Computed values

Task: estimate the r2SCAN-D4//ωB97X-D3(BJ) result for the reaction TiOBr$_{2}$(g) → TiBr$_{2}$(g) + O(g) (remark: not checked against measurements).
Answer: bond strength (BDE, 0 K) 6.82 eV

Task: estimate the CCSD(T)//ωB97X-D3(BJ) result for the dissociation of gaseous SiH$_{2}$(OH)$_{2}$ into SiH$_{2}$(OH) and OH (remark: not checked against measurements).
Answer: bond strength (BDE, 0 K) 5.63 eV

Task: estimate the ωB97M-V//ωB97X-D3(BJ) result for the gas-phase dissociation TeH(iPr) → Te(iPr) + H (remark: not checked against measurements; a structure keeps a stray imaginary mode).
Answer: bond strength (BDE, 0 K) 2.68 eV

Q: What does CCSD(T)//ωB97X-D3(BJ) give for the reaction TeO$_{2}$(g) → TeO(g) + O(g) (remark: not checked against measurements)?
A: The bond strength (BDE, 0 K) is 3.91 eV.

Task: estimate the PBE0-D3(BJ)//ωB97X-D3(BJ) result for the reaction WO(NH$_{2}$)(g) → W(NH$_{2}$)(g) + O(g) (remark: not checked against measurements; a ground state's spin is unsure).
Answer: bond strength (BDE, 0 K) 7.43 eV

Task: estimate the ωB97M-V//ωB97X-D3(BJ) result for the reaction MoOFCl(g) → MoOF(g) + Cl(g) (remark: not checked against measurements).
Answer: bond strength (BDE, 0 K) 4.37 eV

Task: estimate the PBE0-D3(BJ)//ωB97X-D3(BJ) result for the gas-phase dissociation GaMe(NMe3) → GaMe + NMe3 (remark: not checked against measurements).
Answer: bond strength (BDE, 0 K) 0.48 eV

Q: What does B2GP-PLYP-D3(BJ)//ωB97X-D3(BJ) give for the gas-phase dissociation ZrF2(NH2) → ZrF(NH2) + F (remark: not checked against measurements; a ground state's spin is unsure)?
A: The bond strength (BDE, 0 K) is 7.04 eV.

Task: estimate the B2GP-PLYP-D3(BJ)//ωB97X-D3(BJ) result for the gas-phase dissociation ZnEt(OEt) → Zn(OEt) + C2H5 (remark: not checked against measurements).
Answer: bond strength (BDE, 0 K) 2.90 eV

Q: What does B2GP-PLYP-D3(BJ)//ωB97X-D3(BJ) give for the loss of AsH3 from AlCl3(AsH3) to give AlCl3 in the gas phase (remark: not checked against measurements)?
A: The bond strength (BDE, 0 K) is 0.71 eV.

Task: estimate the PBE0-D3(BJ)//ωB97X-D3(BJ) result for the reaction GaHBr$_{2}$(g) → GaBr$_{2}$(g) + H(g) (remark: not checked against measurements).
Answer: bond strength (BDE, 0 K) 3.02 eV

Task: estimate the B2GP-PLYP-D3(BJ)//ωB97X-D3(BJ) result for the dissociation of gaseous Fe(CO)$_{2}$ into Fe(CO) and CO (remark: not checked against measurements; spin-contaminated; a ground state's spin is unsure).
Answer: bond strength (BDE, 0 K) 1.91 eV